Formula & System & Functional & Remark & Result \\
\hline
(111) face of bare copper & ordered monolayer of the phosphonic acid C8H19O3P (R-PO(OH)2 → RPO3H* + ½ H2, R = octyl), 3.64 molecules per nm², 1 per cell & rev-vdW-DF2 & this kind of calculation missed its lab check; such changes were mostly too negative & change in work function on coating -0.96 eV \\
bare Co(0001) & ordered monolayer of the thiol C12H23F3S (R-SH → RS* + ½ H2, R = 12,12,12-trifluorododecyl), 3.17 molecules per nm², 1 per cell & BEEF-vdW on rev-vdW-DF2 geometries & this kind of calculation missed its lab check; such changes were mostly too negative & change in work function on coating -0.79 eV \\
bare α-Al2O3(0001) & ordered monolayer of the carboxylic acid C12H24O3 (R-COOH → RCOO* + H*, R = 11-hydroxyundecyl, H* on a surface anion), 5.11 molecules per nm², 1 per cell & optB88-vdW on rev-vdW-DF2 geometries & this kind of calculation missed its lab check; such changes were mostly too negative & change in work function on coating (the step in the vacuum level, with no band bending) -1.20 eV \\
(110) face of bare tungsten & ordered monolayer of the thiol C11H24S (R-SH → RS* + ½ H2, R = undecyl), 3.54 molecules per nm², 1 per cell & rev-vdW-DF2 & this kind of calculation missed its lab check; such changes were mostly too negative & change in work function on coating -1.76 eV \\
clean Cu$_{2}$O(111) & ordered monolayer of the sulfonic acid C12H26O3S (R-SO3H → RSO3* + H*, R = dodecyl, H* on a surface anion), 4.84 molecules per nm², 3 per cell & rev-vdW-DF2 & this kind of calculation missed its lab check; such changes were mostly too negative; a non-stoichiometric surface may be more stable; not every molecule is bonded to the surface; protons moved, so the layer isn't quite the equation's product; includes a rearrangement of the surface & change in work function on coating (the step in the vacuum level, with no band bending) -0.42 eV \\
pristine (001) facet of monoclinic-phase HfO$_{2}$ & ordered monolayer of the phosphonic acid C12H11O3P (R-PO(OH)2 → RPO3H* + H*, R = biphenyl-4-yl, H* on a surface anion), 2.53 molecules per nm², 2 per cell & r2SCAN+rVV10 on rev-vdW-DF2 geometries & this kind of calculation missed its lab check; such changes were mostly too negative; protons moved, so the layer isn't quite the equation's product; includes a rearrangement of the surface & change in work function on coating (the step in the vacuum level, with no band bending) -0.94 eV \\
(110) face of bare molybdenum & ordered monolayer of the carboxylic acid C13H26O2 (R-COOH → RCOO* + ½ H2, R = dodecyl), 3.58 molecules per nm², 1 per cell & BEEF-vdW on rev-vdW-DF2 geometries & this kind of calculation missed its lab check; such changes were mostly too negative; a carboxylate has bent over, and binds through its carbon too & change in work function on coating -0.76 eV \\
clean TiN(100) & ordered monolayer of the amine C12H27N (R-NH2 → RNH2*, R = dodecyl), 3.74 molecules per nm², 1 per cell & optB88-vdW on rev-vdW-DF2 geometries & this kind of calculation missed its lab check; such changes were mostly too negative; noisy by about 0.05 eV & change in work function on coating -1.56 eV \\
(0001) face of bare ruthenium & ordered monolayer of the phosphonic acid C4H11O3P (R-PO(OH)2 → RPO3H* + ½ H2, R = butyl), 3.97 molecules per nm², 1 per cell & BEEF-vdW on rev-vdW-DF2 geometries & this kind of calculation missed its lab check; such changes were mostly too negative & change in work function on coating -2.32 eV \\